Compound & System & Theory & WBI of the Ga–As bond to the leaving group & IAO charge on the central Ga atom [e] & Intrinsic atomic orbital (IAO) charge of the departing arsenic [e] \\
\hline
first transition state for hydrolysis of the Ga-As bond of the GaAs cluster model Ga(OH)$_2$(H$_2$O)-AsH$_2$ in aqueous solution & 3 further explicit waters, in pure water, hydrolysis; at this point: H transfer & ωB97M-V/SMD//B3LYP-D4 & 0.76 & 1.15 & 0.08 \\
the second intermediate in the aqueous cleavage of the Ga-As bond of GaCl2(H2O)-AsH2 (a cluster model of GaAs) by H3PO4 & 3 further explicit waters, etchant at 1 mol/L, a path on which the metal first binds the new group; at this point: with the bond whole and a new group other than water on the metal & ωB97M-V/SMD//B3LYP-D4 & 0.75 & 0.86 & 0.44 \\
transition state 2 of the aqueous-phase Ga(OH)$_2$(H$_2$O)-AsH$_2$ + H$_3$PO$_4$ reaction (Ga–As scission, cluster model of GaAs) & no further explicit waters, etchant at 1 mol/L, a path on which the metal first binds the new group; at this point: 3 H transfers & ωB97M-V/SMD//B3LYP-D4 & 0.81 & 1.15 & 0.12 \\
second transition state in the aqueous oxidation of the Ga-As bond of GaCl2(H2O)-AsH2 (a cluster model of GaAs) by Br2 & 3 further explicit waters, etchant at 1 mol/L, multistep oxidation; at this point: As-O forms, As-Br breaks and H transfer & ωB97M-V/SMD//B3LYP-D4 & 0.69 & 0.83 & 0.71 \\